Simulation summary

According to r2SCAN, rhombohedral InTi₄S₈ in #166 has an enthalpy of formation of -1.43 eV atom⁻¹. According to r2SCAN, tetragonal Ir₃PtZnGa₃ in #99 has an enthalpy of formation of -0.46 eV atom⁻¹. According to r2SCAN, Li3Ta6W2Ir8Al5Sn3 in R3m has an enthalpy of formation of -0.61 eV atom⁻¹. According to r2SCAN, orthorhombic Sc₃₇Si₃₀S₇ in #35 has an enthalpy of formation of -1.06 eV atom⁻¹. At the HSE06 level, tetragonal aluminum thiophosphate in #82 shows an enthalpy of formation of -0.65 eV atom⁻¹. At the r2SCAN level, orthorhombic LiSiB₆ in #64 shows an enthalpy of formation of -0.23 eV atom⁻¹. At the r²SCAN+rVV10 level, Pt2HfS4 in C2/m shows an enthalpy of formation of -0.90 eV atom⁻¹. According to r2SCAN, monoclinic Rb₂CdSnS₄ in #15 has an enthalpy of formation of -1.04 eV atom⁻¹. At the r2SCAN level, trigonal GdGaAl₃₄N₃₆ in #156 shows an enthalpy of formation of -1.57 eV atom⁻¹. At the r2SCAN level, rhombohedral NaBiHf₂O₆ in #146 shows an enthalpy of formation of -2.87 eV atom⁻¹. At the r²SCAN+rVV10 level, tetragonal Sc₂Mg₂Ag in #139 shows an enthalpy of formation of -0.11 eV atom⁻¹. According to r²SCAN+rVV10, CsGe4Nb16Te16 in P4/m has an enthalpy of formation of -0.63 eV atom⁻¹. At the r2SCAN level, cubic NaBaAgSiO₄ in #198 shows an enthalpy of formation of -2.31 eV atom⁻¹. At the r2SCAN level, La9O9(O3)(O2)4 in C2/m shows an enthalpy of formation of -2.90 eV atom⁻¹. According to r2SCAN, Ti3Zn2O in P4132 has an enthalpy of formation of -1.15 eV atom⁻¹. At the r²SCAN+rVV10 level, rhombohedral KNbTe₂ in #160 shows an enthalpy of formation of -0.79 eV atom⁻¹. At the r2SCAN level, trigonal Al₃GeTe₂ in #156 shows an enthalpy of formation of -0.22 eV atom⁻¹. At the rev-vdW-DF2 level, Sr4Sm4Ga3AlO16 in P-1 shows an enthalpy of formation of -2.99 eV atom⁻¹. At the r2SCAN level, tetragonal Pd₄Ag₃Hg in #123 shows an enthalpy of formation of -0.12 eV atom⁻¹. At the r2SCAN level, Ca2MgMoO6 in P-1 shows an enthalpy of formation of -2.80 eV atom⁻¹. According to HSE06, Ba2AlTaO6 in P63mc has an enthalpy of formation of -3.08 eV atom⁻¹. According to r2SCAN, tetragonal MgHf₂ZnAl₈ in #119 has an enthalpy of formation of -0.24 eV atom⁻¹. At the r2SCAN level, trigonal Nb₃HC₂O in #164 shows an enthalpy of formation of -0.94 eV atom⁻¹. According to r2SCAN, trigonal ZrCu₂As₂ in #164 has an enthalpy of formation of -0.58 eV atom⁻¹. According to r2SCAN, rhombohedral Ca₃PoO₆ in #148 has an enthalpy of formation of -2.40 eV atom⁻¹. According to r2SCAN, monoclinic BaLaW₂ON₅ in #8 has an enthalpy of formation of -1.36 eV atom⁻¹. At the r2SCAN level, cubic Zr₂Ti₆N₇ in #225 shows an enthalpy of formation of -1.80 eV atom⁻¹. According to r2SCAN, hexagonal CaY₃CuAu₃Si₄ in #194 has an enthalpy of formation of -0.82 eV atom⁻¹. At the vdW-DF3-opt2 level, trigonal Pb₃Ta₂S₄ in #164 shows an enthalpy of formation of -0.82 eV atom⁻¹. According to r²SCAN+rVV10, orthorhombic SrLaSbS₄ in #62 has an enthalpy of formation of -1.74 eV atom⁻¹. According to r²SCAN+U, YCu3O6 in I41/a has an enthalpy of formation of -1.40 eV atom⁻¹. According to r2SCAN, orthorhombic ZrTa₂C₂ in #71 has an enthalpy of formation of -0.77 eV atom⁻¹.